Calculated properties

amorphous SrTiO3, reaction Sr-O + HCl → Sr-Cl + H-O of one molecule with one Sr-O bond, at one 2.59 Å bond picked as typical, with the attacked Sr bonded to 7 O, and the leaving O to 1 Ti and 3 Sr at angles of 89°, 97° and 110° to the bond / r²SCAN+rVV10 (remark: a learned potential made the glass; the molecule falls apart with no barrier) / theoretical HOMO–LUMO gap of the product cell at Γ: 2.82 eV
H-terminated Si(100)-(2×1) with one H per dimer atom, reaction Si-H* + ZrI4 → Si-ZrI3* + HI (ligand exchange on a hydrogen-ended surface), simulation cell of area 1.18 nm² / transition-state theory on RPBE//r²SCAN+rVV10 (remark: not checked against measurements) / decadic logarithm of the rate of passage over the barrier (s⁻¹ per empty site) starting from gas at 1 Torr and 100 °C: -33.4 / decadic logarithm of the rate of passage over the barrier (s⁻¹ per empty site) starting from gas at 1 Torr and 200 °C: -26.4 / decadic logarithm of the rate of passage over the barrier (s⁻¹ per empty site) starting from gas at 1 Torr and 300 °C: -21.8 / decadic logarithm of the rate of passage over the barrier (s⁻¹ per empty site) starting from gas at 1 Torr and 400 °C: -18.5
gaseous GeMe(OH)3, name: trihydroxy(methyl)germane / binary-encounter-Bethe (BEB) theory on G0W0 levels//ωB97X-D3(BJ) (remark: not checked against measurements) / total electron ionization cross section at 12 eV: 0.0633 Å² / total electron ionization cross section at 15 eV: 0.946 Å² / total electron ionization cross section at 20 eV: 3.44 Å² / total electron ionization cross section at 30 eV: 7.30 Å² / total electron ionization cross section at 50 eV: 10.8 Å² / total electron ionization cross section at 70 eV: 11.9 Å²
macedonite (PTO), substitutional Ag impurity at the Ti site / r2SCAN meta-GGA (remark: this charge state isn't settled) / closest silver–oxygen distance, charge state +1: 2.01 Å / magnitude of the Ag displacement from its lattice site for defect charge +1: 0.20 Å / closest silver–oxygen distance, charge state -3: 2.16 Å / magnitude of the Ag displacement from its lattice site for defect charge -3: 0.34 Å